Crystal, Case, Functional, Remark, "Mo 3d5/2 core-level binding energy (CLBE, Fermi-level reference, aligned to one measured peak) [eV]", Mo 3d5/2 chemical shift referenced to the substrate's own Mo 3d5/2 line [eV]
Mo(110) with half a monolayer of O adsorbed at three-fold hollows in a (2×1) pattern, "surface Mo atom (bonded to 2 O and 10 Mo, and to N of the adsorbate; 1.0 Å below the adsorbate-free surface's top heavy atom) beside reacted ZrCp(NMe2)3 (split into C9H17N2Zr (on Mo and O) and C2H6N (on Mo)), adsorbate coverage of 0.89 per nm²", RPBE ΔSCF on r²SCAN+rVV10 geometries, "its lab check passed, but had no case like this; other products may be lower", 228.35, 0.45